Computed values

Sc3InAlN5 in Cm by GGA-PBEsol → volume 10.9 Å^3/atom
MnP-type RuAs by SevenNet-l3i5 (machine-learned potential) → volume 15.5 Å^3/atom